Simulation summary

According to vdW-DF-cx, a sheet of FeWO4Cl (P4/nmm) (1 layer) (remark: not the ground state) has an E_vac − E_VBM of 7.32 eV.
At the DFT (PBEsol) level, a Cd_Co center in B2CoN2NiY2 (P-4m2) (1 of 4 replaced) shows a ΔE_sub of 2.72 eV.